Computed values

We ran PBE on In1 N3 Sc2(10-10) (P-3m1) (slab thickness = 8.4 Å) and found that its surface energy is 2.60 J/m2. We ran HSEsol on Cl on the Br site in a sheet of As1 Br1 Mo1 (1-in-12 replacement) and found that its theoretical widest gap near the Fermi level is 1.522 eV and its theoretical gap between filled and empty levels is 1.522 eV.